LiTlI4 (C2) by DFT (PBE) => computed band gap 1.57 eV
Na2ZnS2 (P-4m2) by HSE06 hybrid DFT => volume 19.6 Å³ per atom
Cs3AuSe (Cmcm) by DFT (PBE) => computed least direct gap 1.47 eV
NaBaTiNbO6 (R3m) by r2SCAN meta-GGA => formation energy -3.05 eV per atom
Sm2Zn6As7 (R-3m) by r2SCAN meta-GGA (remark: 4f moments left out) => net magnetic moment 0.00 μB per atom
Sr3Cr2O5 (Immm) by r2SCAN+U => formation energy -2.64 eV per atom
Cs2AgZrF8 (P4/m) by r2SCAN meta-GGA => density 4.44 g/cm³, energy above competing phases 60 meV/atom, cohesive energy 4.47 eV/atom
WMn2B2 (Cmmm) by r2SCAN meta-GGA => density 10.70 g/cm³, energy above competing phases 59 meV/atom, cohesive energy 5.71 eV/atom, states at Fermi level 0.44 per eV per atom
LiCrO2 (I4_1/amd) by r2SCAN meta-GGA => bulk modulus 161 GPa [lab value: LiCrO2 (R-3m): bulk modulus 161 GPa]
NaV2O5 (Pmmn) by r2SCAN+rVV10 => bulk modulus 66 GPa
CaMgZnN2 (P3m1) by r2SCAN meta-GGA => net magnetic moment 0.00 μB per atom
Cs3MnCl6 (P21/c) by DFT (PBE) => formation energy -1.64 eV per atom